First-principles data

Calculations on VCuBaSe₄ (space group No. 82) with HSE yield a calculated band gap Eg of 1.74 eV.